Simulation summary

We ran r2SCAN on the (010) surface of Co3C in Pnma (ending in Co over CoC) and found that its WF is 4.3 eV.

When the (010) surface of ThMoB₄ (thorium molybdenum boride) in Cmmm, #65 (terminated by Th over 2 B) is calculated with r2SCAN, the mean in-plane tensile surface stress is 4.5 N/m.

We ran DD-RSH-CAM on substitutional lithium on the calcium site (Li_Ca) in CaZn₂Sb₂ (calcium zinc antimonide) in P3̄m1, #164 and found that its (0/−) CTL above the VBM is 0.00 eV and its (0/−) CTL below the CBM is 0.58 eV.

We ran r2SCAN with HSE06 band edges on Cl on O's site in SrZrO3 in Pnma (site 4c at 0.48 0.25 0.57, in the growth that favours it most) (remark: further charges may be stable) and found that its defect formation energy with E_F halfway between the VBM and CBM is 0.49 eV.

When interstitial Bi in Bi3ScO6 in R-3 is calculated with DD-RSH-CAM (remark: further charges may be stable), the (3+/+) CTL above the VBM is 2.08 eV, the (3+/+) CTL below the CBM is 1.98 eV, the (+/−) CTL above the VBM is 2.79 eV and the (+/−) CTL below the CBM is 1.27 eV.

We ran r2SCAN on an aluminum–zinc defect pair (Al_Sn–Zn_Sn) in cassiterite (SnO₂) (remark: the host may rearrange around Al_Sn–Zn_Sn(0)) and found that its complex binding energy for (Al_Sn-Zn_Sn)⁰ from Al_Sn⁰ + Zn_Sn⁰ (isolated defects minus complex) is 0.37 eV.

When substitutional nitrogen on the oxygen site (N_O) in SrLaMgTaO₆ in Pc, #7 (2a site (0.5, 0.03, 0.71), most favorable growth conditions for the defect) is calculated with r2SCAN with HSE06 band edges (remark: further charges may be stable), the defect formation energy with E_F halfway between the VBM and CBM is 1.34 eV.

When the oxygen vacancy (V_O) in cubic Y₂O₃ is calculated with HSE06 (remark: at or just beyond a band edge in HSE06), the (−/2−) CTL above the VBM is 5.86 eV and the (−/2−) CTL below the CBM is -0.20 eV.